Computed values

FE KNbO₃ (tetragonal, P4mm, (001) orientation) between the Ir-terminated faces of two IrAl(001) electrodes shorted together, 16 cation planes thick, ending in NbO2 below and KO above, CsCl-type IrAl strained to fit the film, abrupt single-domain model, polarized toward the top interface, reached by spontaneous reversal from the opposite polarity by r2SCAN+rVV10 (remark: not checked against measurements) → average out-of-plane polar cation–anion displacement in the bulk 0.14 Å